Computed values

free-standing cubic (P-43m) HfO2(111) slab with 5 cation layers, surface loading of 1 HF for every 44 Å² of each face by r²SCAN+rVV10 (remark: not checked against measurements; the film left that phase as it relaxed, and what it became depends on the search) => mean bond length of OH bound to 2 cations (at the surface) 2.21 Å, mean Bader charge of OH bound to 2 cations (at the surface) -0.69 e
freestanding Hf0.5Zr0.5O2 membrane with (001) faces and 6 cation layers, derived from the polar oIII polymorph (Pca2_1), [001] polar axis, alternating Hf/Zr cation planes, OH⁻ adsorption on the positive face and H⁺ adsorption on the negative face, 2 of each per 53 Å² (1×2) cell by r²SCAN+rVV10 (remark: not checked against measurements) => mean bond length of OH bound to 2 cations (at the polarization's positive face) 2.21 Å, mean Bader charge of OH bound to 2 cations (at the polarization's positive face) -0.69 e